Calculated properties

r²SCAN run on Ti₂Pt₂AlSb (titanium platinum aluminum antimonide) [I4̄2d] (remark: without LO-TO splitting) finished: top optical phonon = 341 cm⁻¹
r²SCAN run on YInGa₂N₄ (yttrium indium gallium nitride) [I4̄], -3.6% (001) biaxial strain (remark: without LO-TO splitting) finished: top optical phonon = 658 cm⁻¹